Within DFT-PBE, a δ-Ni3Sb(100) slab (d_slab = 8.6 Å) is found to have an average nearest-neighbor distance of 2.568 angstrom, a slab thickness d between the centres of the outermost atoms of 6.735 angstrom and a separation of the closest pair of atoms of 2.541 angstrom.
an orthorhombic PdHfSi(001) slab (space group Pnma, orthorhombic) (d_slab = 3.8 Å) was studied in DFT-PBE, where its average nearest-neighbor distance equals 2.492 angstrom, its slab thickness d between the centres of the outermost atoms equals 2.183 angstrom and its separation of the closest pair of atoms equals 2.390 angstrom.
an orthorhombic PdTiSi2(010) slab (space group Pmc2_1, orthorhombic) (d_slab = 4.8 Å) was studied in DFT-PBEsol, where its average nearest-neighbor distance equals 2.412 angstrom, its slab thickness d between the centres of the outermost atoms equals 3.964 angstrom and its separation of the closest pair of atoms equals 2.351 angstrom.
Within DFT-PBEsol, a rock-salt NaBr(110) slab (space group Fm-3m, cubic) (d_slab = 8.4 Å) is found to have an average nearest-neighbor distance of 2.862 angstrom, a slab thickness d between the centres of the outermost atoms of 6.410 angstrom and a separation of the closest pair of atoms of 2.840 angstrom.
Within r2SCAN+D3(BJ), a 2D slab of monoclinic ordered MoS1.5Se0.5 (space group Pm, monoclinic) (4-layer) is found to have an average nearest-neighbor distance of 2.419 angstrom, a separation of the outermost nuclei along the surface normal of 22.16 angstrom and a mean spacing of neighbouring layers of 6.299 angstrom.
A 2D slab of orthorhombic PdS2 (4-layer) was studied in rVV10, where its average nearest-neighbor distance equals 2.203 angstrom, its separation of the outermost nuclei along the surface normal equals 12.66 angstrom and its mean spacing of neighbouring layers equals 3.785 angstrom.
Within DFT-PBEsol, a thin film exposing the (101) face of BiSc2O4Br (approximately 7 Å thick, indexed in the ordered unit cell, with S on the outermost O sites) is found to have an average nearest-neighbor distance of 2.120 angstrom, a separation of the outermost nuclei along the surface normal of 8.470 angstrom and a distance from a substituent to the closest unsubstituted atom of the slab of 2.416 angstrom.
The (11-20) surface of CdZnSe2 (space group R3m) (8.3 Å film) was studied in DFT-PBEsol, where its average nearest-neighbor distance equals 2.452 angstrom, its slab thickness d between the centres of the outermost atoms equals 6.930 angstrom and its separation of the closest pair of atoms equals 2.386 angstrom.
Within DFT-PBEsol, a GaTa2C MAX phase(10-10) slab (d_slab = 13.4 Å) is found to have an average nearest-neighbor distance of 2.299 angstrom, a slab thickness d between the centres of the outermost atoms of 12.23 angstrom and a separation of the closest pair of atoms of 2.115 angstrom.
an ilmenite TiNiO3(0001) slab (space group R-3, rhombohedral) (d_slab = 18.4 Å) was studied in DFT-PBE, where its average nearest-neighbor distance equals 1.900 angstrom, its slab thickness d between the centres of the outermost atoms equals 16.27 angstrom and its separation of the closest pair of atoms equals 1.795 angstrom.
Within DFT-PBEsol, an orthorhombic Al3P2As(010) slab (space group Imm2, orthorhombic) (d_slab = 5.9 Å) is found to have an average nearest-neighbor distance of 2.361 angstrom, a slab thickness d between the centres of the outermost atoms of 4.292 angstrom and a separation of the closest pair of atoms of 2.332 angstrom.
Within DFT-PBEsol, a tetragonal MgBaGe(100) slab (space group P4/nmm, tetragonal) (d_slab = 11.6 Å) is found to have an average nearest-neighbor distance of 2.959 angstrom, a slab thickness d between the centres of the outermost atoms of 9.431 angstrom and a separation of the closest pair of atoms of 2.674 angstrom.
Within DFT (LDA), the (001) surface of WMo2Si6 (space group C222) (13.1 Å film) is found to have an average nearest-neighbor distance of 2.496 angstrom, a slab thickness d between the centres of the outermost atoms of 11.00 angstrom and a separation of the closest pair of atoms of 2.419 angstrom.
a rhombohedral Mo2N(11-20) slab (space group R-3m, rhombohedral) (d_slab = 5.8 Å) was studied in DFT-PBE, where its average nearest-neighbor distance equals 2.014 angstrom, its slab thickness d between the centres of the outermost atoms equals 4.511 angstrom and its separation of the closest pair of atoms equals 1.951 angstrom.
Within DFT-PBE, a tetragonal SiO2(110) slab (space group I-4, tetragonal) (d_slab = 18.8 Å) is found to have an average nearest-neighbor distance of 1.612 angstrom, a slab thickness d between the centres of the outermost atoms of 18.26 angstrom and a separation of the closest pair of atoms of 1.527 angstrom.
Within DFT-PBE, the (001) surface of FePtSi2 (space group P21) (9.4 Å film) (remark: doubtful) is found to have an average nearest-neighbor distance of 2.331 angstrom, a slab thickness d between the centres of the outermost atoms of 8.375 angstrom and a separation of the closest pair of atoms of 2.255 angstrom.